DFT results

Within PBEsol, MnFe2PdPt2 in P4mm (remark: not the ground state) is found to have a magnetic moment of 1.78 μ_B/atom.
Within r2SCAN+D3(BJ), monoclinic Pt2TaSe3Te3 in Cm, no. 8 is found to have an E_form of -0.41 eV atom⁻¹.
Within MACE-MPA-0 (machine-learned potential), rhombohedral Ir-Ni compound Ir3Ni in R-3m, no. 166 is found to have a lowest q = 0 optical phonon frequency ν_opt (minus sign if imaginary) of 78.52 1/cm.
Within BEEF-vdW, trigonal HfSrP2O8 in P-3m1, no. 164 is found to have an atomic volume of 14.5 Å3/atom.
Eu4Sb2O in I4/mmm (+0.8% biaxial strain in the (001) plane) was studied in PBEsol, where its computed electronic band gap equals 0.00 eV.
Within r2SCAN-L, Mn3TeO8 in P2 is found to have a magnetic moment of 0.92 μ_B/atom.
Within PBEsol, GdOH in R-3m (+3% biaxial strain in the (0001) plane, other dimensions held) is found to have a hole effective mass (harmonic mean over directions) of 0.779 m0, a maximum site-projected spin moment of 6.779 μB, an E_strained − E_unstrained of 18.93 meV per atom and a ⟨σ∥⟩ (tension positive) of 7.593 GPa.
Within HSE06, orthorhombic Cs-Au-Bi compound Cs2AuBi in Cmcm, no. 63 (+1.5% (001) biaxial strain) is found to have a computed direct band gap of 1.281 eV, an E_strained − E_unstrained of 1.384 meV per atom and a ⟨σ∥⟩ (tension positive) of 0.317 GPa.
Within SCAN, trigonal magnesium cadmium zinc telluride MgCdZn4Te6 in P3m1, no. 156 (remark: doubtful: it includes the strain energy of another functional's geometry) is found to have an E_form of -0.54 eV atom⁻¹.
Within r2SCAN, rhombohedral strontium scandium hafnium oxide SrSc2HfO6 in R-3, no. 148 is found to have an atomic volume of 14.0 Å3/atom.
Within LDA, CoTi3Cu4 in P4mm is found to have a computed electronic band gap of 0.00 eV.
SmAg2Ge2 in I4/mmm (+1% biaxial strain in the (001) plane) was studied in PBEsol, where its atomic volume equals 20.0 Å3/atom.